When the reaction O-WCl4* + NH3 → O-WCl3(NH2)* + HCl (co-reactant's ligand exchange; following O-H* + WCl5 → O-WCl4* + HCl; the grafted W is bonded to one O and one OH of the surface) on α-cristobalite SiO2(101) with 4.9 single silanols per nm² (1.63 nm² cell) is calculated with transition-state theory on HSE06-D3(BJ)//r²SCAN+rVV10 with a ωB97M-V cluster correction (remark: r2SCAN+rVV10 missed its lab check on barriers; a lower path may exist; the products lie above the transition state; the saddle may be that of another motion), the log10 of the rate constant in s⁻¹ from the adsorbed state at 100 °C is -5.0, the log10 of the rate constant in s⁻¹ from the adsorbed state at 200 °C is -0.9, the log10 of the rate constant in s⁻¹ from the adsorbed state at 300 °C is 1.8 and the log10 of the rate constant in s⁻¹ from the adsorbed state at 400 °C is 3.7. We ran transition-state theory on HSE06-D3(BJ)//r²SCAN+rVV10 on the reaction O-H* + Ti(C5Me5)(OMe)3 → O-Ti(OMe)3* + C5Me5H (first ligand exchange) on anatase TiO2(001) ALD starting surface with 4.7 terminal hydroxyls (OH) per nm² (1.28 nm² cell) (remark: r2SCAN+rVV10 missed its lab check on barriers; a barrierless path may exist; a lower path may exist) and found that its log10 of the rate constant in s⁻¹ from the adsorbed state at 100 °C is -7.7, its log10 of the rate constant in s⁻¹ from the adsorbed state at 200 °C is -3.3, its log10 of the rate constant in s⁻¹ from the adsorbed state at 300 °C is -0.4 and its log10 of the rate constant in s⁻¹ from the adsorbed state at 400 °C is 1.6. We ran transition-state theory on RPBE//r²SCAN+rVV10 on the reaction MoCl5 → MoCl4* + Cl* (dissociative adsorption) on bare Ir(111) (1.02 nm² cell) (remark: r2SCAN+rVV10 missed its lab check on barriers) and found that its log10 of the rate constant in s⁻¹ from the adsorbed state at 100 °C is 10.9, its log10 of the rate constant in s⁻¹ from the adsorbed state at 200 °C is 11.3, its log10 of the rate constant in s⁻¹ from the adsorbed state at 300 °C is 11.6 and its log10 of the rate constant in s⁻¹ from the adsorbed state at 400 °C is 11.8. When the reaction Mg(C5H5)2(g) + H* → MgC5H5* + C5H6(g) (exchange with a surface group; the molecule's C atom bonds to the surface group's H atom, and the rest of the molecule stays on the surface) at a surface N atom on H-covered InN(000-1) (H on three top atoms in four, 1.30 nm² cell) is calculated with transition-state theory on r²SCAN+rVV10 (remark: not checked against measurements; a lower path may exist; the saddle may be that of another motion), the log10 of the rate constant in s⁻¹ from the adsorbed state at 400 °C is 2.5, the log10 of the rate constant in s⁻¹ from the adsorbed state at 550 °C is 4.4 and the log10 of the rate constant in s⁻¹ from the adsorbed state at 700 °C is 5.7.